In4NAs3 (space group R3m), -2.4% biaxial strain in the (0001) plane by optB88-vdW => density of states N(E) averaged over approximately E_F ± 0.2 eV 0.124 states/eV per atom, strain energy 10.34 meV atom⁻¹, ⟨σ_∥⟩ (tension positive) -2.696 GPa
W2TaS2Se4 (space group P3m1) by rVV10 => density of states N(E) averaged over approximately E_F ± 0.2 eV 0.499 states/eV per atom, Hill-averaged shear modulus G_H 26.74 GPa, Hill Young's modulus E_H 67.14 GPa, elastic stiffness constant C11 138.4 GPa, elastic stiffness constant C12 13.97 GPa, elastic stiffness constant C13 24.29 GPa
WVO4 (space group Imm2) by PBEsol => longitudinal wave velocity of the polycrystalline aggregate 5.585 km s⁻¹, shear sound speed (polycrystalline) 2.284 km s⁻¹, Debye temperature from elastic constants 298.2 K
VTaNb (space group Imma) by PBEsol => formation energy per atom 0.1 eV/atom
ScCu4Ga (space group Cmmm) by PET-OMAD-S (machine-learned potential) => softest optical mode frequency at q = 0 (negative if unstable) 30.35 cm^-1
ZnIrMo2 (space group P4/mmm), on the lattice of Fe2IrZn by HSE06 => computed VBM–CBM gap 0.0 eV
ZrSnS4 (space group P3m1), 1 + 1 superlattice by rev-vdW-DF2 => highest Γ-point phonon frequency of the simulation cell 345.9 cm^-1
PdGeSi (space group I4mm) by PET-OMat-S (machine-learned potential) => V/N 16 Å3/atom
Sc2KF7 (space group Cmmm) by PBEsol => static dielectric constant ε_0 10
SbNS2Cl6 (space group Immm), at 1.5 GPa by PBEsol+D3 => softest optical mode frequency at q = 0 (negative if unstable) -30.09 cm^-1
GaNiTa (space group F-43m), +2% biaxial strain in the (001) plane by r2SCAN (remark: without LO-TO splitting) => top zone-centre optical mode 263 cm^-1
Rb2TeBr3Cl3 (space group Cm) by HSE06 => computed VBM–CBM gap 2.8 eV
Sn3Ge3S3TeSe2 (space group Cm) by LAK (remark: doubtful: it includes the strain energy of another functional's geometry) => alloy formation enthalpy from the R3m parent compounds SnGeSTe and SnGeSSe -2.357 meV atom⁻¹
ordered In0.2Al0.8Sb (space group Cm) by HSE06 => computed VBM–CBM gap 1.7 eV
Ir2TaMg (space group Fm-3m) by CHGNet 0.3.0 (machine-learned potential) (remark: without LO-TO splitting) => top zone-centre optical mode 187 cm^-1
AgAlSnTe4 (space group I-4) by PBEsol (remark: doubtful) => ε_∞ (isotropic average) 12.53, n_avg (long-wavelength limit, mean over directions) 3.540